Within vdW-DF, Sn2OBr2 [C2/m] (remark: doubtful: it relaxed to a cell whose proportions differ from the given one's by over 8%) is found to have a formation energy of -1.22 eV per atom.
Within r²SCAN, Mo2SSe2Te [P3m1] (remark: doubtful: it includes the strain energy of another functional's geometry) is found to have a formation energy of -0.43 eV per atom.
Ir2AgAuSn8 [I4/mmm] was studied in r2SCAN-L, where its formation energy equals -0.09 eV per atom.
Within WC, Cd2Br3Cl3 [C2] (remark: doubtful: it includes the strain energy of another functional's geometry) is found to have a formation energy of -0.78 eV per atom.
W2NiPt [Pmmm] was studied in HSE, where its formation energy equals 0.00 eV per atom.
Zn4Hg2Se4TeS [Cm] was studied in GGA-PBEsol, where its formation energy equals -0.45 eV per atom.
Within GGA-PBEsol, SnGe3C6 [I-4m2] is found to have a formation energy of 0.88 eV per atom.
Within DFT-LDA, Zr3S4Te2 [P3m1] (remark: doubtful: it includes the strain energy of another functional's geometry) is found to have a formation energy of -1.40 eV per atom.
Within GGA-PBEsol, Sc4AgAl3 [Pmmm] is found to have a formation energy of -0.42 eV per atom.
Within r²SCAN, Sc2HfAlC [P4/mmm] is found to have a formation energy of -0.70 eV per atom.
Within DFT-LDA, ScAlCO [R-3m] is found to have a formation energy of -1.92 eV per atom.
Within DFT-LDA, NbWS2Te2 [P3m1] (remark: doubtful: it includes the strain energy of another functional's geometry) is found to have a formation energy of -0.65 eV per atom.